DFT results

According to HSE03, β-NbPt₃ has a calculated energy band gap of 0.00 eV.